Simulation summary

Compound & Symmetry & Case & Functional & Remark & Total energy with respect to the ferromagnetically initialized calculation [meV per Cr atom] \\
\hline
cubic Cr4MgO8 & F-43m, cubic & non-spin-polarized & AM05 & doubtful: it includes the strain energy of another functional's geometry & 252.6 \\
zincochromite (zinc chromite) & - & non-spin-polarized & DFT (PBEsol) & - & 1022 \\
monoclinic CrPS4 (chromium thiophosphate) & C2/m, monoclinic & non-spin-polarized & PBE+U & doubtful: it includes the strain energy of another functional's geometry & 3195 \\
BaCaCr2O6 & P4/mmm & no spin & r2SCAN+rVV10 & doubtful: it includes the strain energy of another functional's geometry & 648.9 \\